Calculated properties

trigonal Al1 W2 in P-3m1 by SevenNet-0 (machine-learned potential) → Hill-averaged shear modulus GH 42.17 GPa, VRH-averaged elastic modulus E 120.1 GPa, elastic stiffness constant C11 346.2 GPa, elastic stiffness constant C12 229.2 GPa, elastic stiffness constant C13 213.7 GPa, elastic stiffness constant C33 349.9 GPa
Ag2CuRu in P4mm by MACE-MPA-0 (machine-learned potential) → Hill-averaged shear modulus GH 40.87 GPa, VRH-averaged elastic modulus E 110.0 GPa, elastic stiffness constant C11 199.6 GPa, elastic stiffness constant C12 74.26 GPa, elastic stiffness constant C13 98.72 GPa, elastic stiffness constant C33 137.4 GPa
triclinic Al1 Sc1 Se3 Te1 Zn1 in P1 by PET-OMAD-S (machine-learned potential) → Hill-averaged shear modulus GH 11.66 GPa, VRH-averaged elastic modulus E 31.15 GPa, Poisson's ratio (Hill) 0.336, longitudinal acoustic velocity (polycrystalline average) 3.252 km s⁻¹, polycrystalline shear wave velocity 1.616 km s⁻¹, Debye temperature derived from elastic moduli 180.7 K
tetragonal Al1 Ga1 N4 Sc2 in I-4 by MACE-MPA-0 (machine-learned potential) → Hill-averaged shear modulus GH 48.65 GPa, VRH-averaged elastic modulus E 130.6 GPa, elastic stiffness constant C11 172.8 GPa, elastic stiffness constant C12 116.1 GPa, elastic stiffness constant C13 121.7 GPa, elastic stiffness constant C33 178.9 GPa
tetragonal Cu1 Ga3 P2 Te2 in P-4m2 by PET-OMat-S+D3(BJ) (machine-learned potential) → Hill-averaged shear modulus GH 33.10 GPa, VRH-averaged elastic modulus E 85.20 GPa, elastic stiffness constant C11 113.4 GPa, elastic stiffness constant C12 34.64 GPa, elastic stiffness constant C13 51.86 GPa, elastic stiffness constant C33 96.23 GPa
hexagonal Ge2 Si1 Ta3 Ti3 in P-62m by PET-OMat-S (machine-learned potential) → Hill-averaged shear modulus GH 88.84 GPa, VRH-averaged elastic modulus E 226.7 GPa, elastic stiffness constant C11 288.1 GPa, elastic stiffness constant C12 103.4 GPa, elastic stiffness constant C13 126.1 GPa, elastic stiffness constant C33 231.0 GPa
monoclinic Cd3 Hf2 In6 La1 in C2/m by MACE-MPA-0 (machine-learned potential) → Hill-averaged shear modulus GH 33.03 GPa, VRH-averaged elastic modulus E 84.09 GPa, Poisson's ratio (Hill) 0.273, longitudinal acoustic velocity (polycrystalline average) 3.439 km s⁻¹, polycrystalline shear wave velocity 1.922 km s⁻¹, Debye temperature derived from elastic moduli 222.2 K
tetragonal Al3 Cu1 Ti1 in I4mm by DFT-HSE06 → Hill-averaged shear modulus GH 47.98 GPa, VRH-averaged elastic modulus E 125.7 GPa, elastic stiffness constant C11 160.5 GPa, elastic stiffness constant C12 76.48 GPa, elastic stiffness constant C13 99.60 GPa, elastic stiffness constant C33 121.5 GPa
monoclinic O6 Sr2 Ti1 Zr1 in C2/m by rigid-ion Morse (force field) → Hill-averaged shear modulus GH 36.63 GPa, VRH-averaged elastic modulus E 102.2 GPa, Poisson's ratio (Hill) 0.396, longitudinal acoustic velocity (polycrystalline average) 6.384 km s⁻¹, polycrystalline shear wave velocity 2.654 km s⁻¹, Debye temperature derived from elastic moduli 379.1 K
hexagonal Al1 Ga1 Y1 in P-6m2 by PET-OMat-S (machine-learned potential) → Hill-averaged shear modulus GH 43.01 GPa, VRH-averaged elastic modulus E 106.4 GPa, elastic stiffness constant C11 155.5 GPa, elastic stiffness constant C12 34.01 GPa, elastic stiffness constant C13 58.79 GPa, elastic stiffness constant C33 60.21 GPa
Al3Ga2P3Se3 in Pmm2 by MACE-MPA-0 (machine-learned potential) → Hill-averaged shear modulus GH 29.49 GPa, VRH-averaged elastic modulus E 75.33 GPa, highest zone-center phonon frequency of the computed cell 417.1 cm-1, ΔH_mix relative to Ga5P3Se3 (Pmm2) and Al5P3Se3 (Pmm2) -5.333 meV atom⁻¹, Poisson's ratio (Hill) 0.277, longitudinal acoustic velocity (polycrystalline average) 5.138 km s⁻¹
Hg3Mg4Se7 in R3 by PET-OMat-S (machine-learned potential) → Hill-averaged shear modulus GH 15.29 GPa, VRH-averaged elastic modulus E 41.07 GPa, elastic stiffness constant C11 68.39 GPa, elastic stiffness constant C12 33.20 GPa, elastic stiffness constant C13 28.84 GPa, elastic stiffness constant C33 73.00 GPa